Computed values

With DFT-HSE06, we obtain for Si at the P position (next to 3 Nb and 3 Ta) in Nb4Ta2As3P3 (space group C2) (site fraction 1/9) a computed gap between filled and empty levels of 0.000 eV.
Calculations on a neutral P vacancy (next to 1 B) in Ga2BP3 (space group P3m1) (24-atom cell) with DFT-PBEsol yield a computed gap between filled and empty levels of 0.000 eV.
With optB86b-vdW, we obtain for a neutral Sn antisite on the Cd site in Sn3CdO4 (space group P2_1/m) (32-atom simulation cell) a computed gap between filled and empty levels of 0.000 eV.
Calculations on V3TiO8 (space group Pm) with HISS yield a computed gap between filled and empty levels of 3.555 eV and a largest spin moment on one atom of 0.822 μB.
With DFT-HSE06, we obtain for a neutral Te vacancy (site 2 of 3) in Pb3SeTe2 (space group P-1) (24-atom cell) a computed gap between filled and empty levels of 0.146 eV.
Calculations on a neutral Al vacancy in YAlCO (space group R-3m) (32-atom cell) with DFT-HSE06 yield a computed gap between filled and empty levels of 0.000 eV.
With DFT-PBEsol, we obtain for a substitutional W dopant in hexagonal diamond silicon (space group P6_3/mmc) (site fraction 1/36) a computed gap between filled and empty levels of 0.182 eV.
Calculations on Mn substituting for Cu in stannite Cu2CdSnSe4 (space group I-42m) (6.25% Mn) with DFT-PBEsol (remark: doubtful: the moment doesn't fit the electron count, so bands are partly filled on this k-mesh) yield a computed gap between filled and empty levels of 0.000 eV.